Computed values

GeTe2S glass
functional: r2SCAN meta-GGA
remark: a learned potential made the glass
static dielectric constant: 17.0